When Ba<sub>3</sub>Mn<sub>2</sub>Ge<sub>4</sub>O<sub>14</sub> (space group C2) is calculated with r2SCAN+U, the mean Bader charge (Ba) is 1.65 e, the mean Bader charge (Mn) is 1.84 e, the mean Bader charge (Ge) is 2.43 e and the mean Bader charge (O) is -1.31 e.

We ran r2SCAN+rVV10 on ZrAtBr<sub>2</sub> (space group Ama2) and found that its mean Bader charge (Zr) is 1.74 e, its mean Bader charge (At) is -0.46 e and its mean Bader charge (Br) is -0.64 e.

We ran r2SCAN+U on beta-Na<sub>2</sub>CuP<sub>2</sub>O<sub>7</sub> and found that its mean Bader charge (Na) is 0.90 e, its mean Bader charge (Cu) is 1.28 e, its mean Bader charge (P) is 3.87 e and its mean Bader charge (O) is -1.54 e.

When Li2BaSiSe4 (space group I-42m) is calculated with r2SCAN+rVV10, the mean Bader charge (Li) is 0.89 e, the mean Bader charge (Ba) is 1.47 e, the mean Bader charge (Si) is 2.28 e and the mean Bader charge (Se) is -1.38 e.

We ran r2SCAN on Sr<sub>2</sub>Zn<sub>3</sub>In (space group Fmmm) and found that its mean Bader charge (Sr) is 1.36 e, its mean Bader charge (Zn) is -0.60 e and its mean Bader charge (In) is -0.92 e.

We ran r2SCAN on PdTi<sub>5</sub>S<sub>10</sub> (space group P-1) and found that its mean Bader charge (Pd) is 0.42 e, its mean Bader charge (Ti) is 1.82 e and its mean Bader charge (S) is -0.95 e.

When Mg<sub>4</sub>SnBi (space group C2/c) is calculated with r2SCAN, the mean Bader charge (Mg) is 1.39 e, the mean Bader charge (Sn) is -3.15 e and the mean Bader charge (Bi) is -2.41 e.

When selenium tetrafluoride (SeF<sub>4</sub>) (space group P2<sub>1</sub>2<sub>1</sub>2<sub>1</sub>) is calculated with r2SCAN+rVV10, the mean Bader charge (Se) is 2.49 e and the mean Bader charge (F) is -0.62 e.

We ran r2SCAN+rVV10 on C<sub>36</sub>H<sub>30</sub>O<sub>6</sub> (space group P-1) and found that its mean Bader charge (C) is 0.14 e, its mean Bader charge (H) is 0.06 e and its mean Bader charge (O) is -1.15 e.

When CaVSi<sub>4</sub>O<sub>11</sub> (space group Pna2<sub>1</sub>) is calculated with r2SCAN+U, the mean Bader charge (Ca) is 1.65 e, the mean Bader charge (V) is 2.12 e, the mean Bader charge (Si) is 3.34 e and the mean Bader charge (O) is -1.56 e.

We ran r2SCAN on La<sub>2</sub>RhAgC (space group P4/mmm) and found that its mean Bader charge (La) is 1.52 e, its mean Bader charge (Rh) is -0.63 e, its mean Bader charge (Ag) is -1.09 e and its mean Bader charge (C) is -1.33 e.

We ran r2SCAN on alpha-NaFeO2-type SrHfN2 (space group R-3m) and found that its mean Bader charge (Sr) is 1.41 e, its mean Bader charge (Hf) is 2.38 e and its mean Bader charge (N) is -1.89 e.